Simulation summary

compound, space group, theory, calculated Eg (GLLB-SC) [eV]
Nb2Pd3Se8, #55, GLLB-SC, 0.79